Computed values

- PtPdTiSc (F-43m, #216): r2SCAN volume per atom 16.7 A^3/atom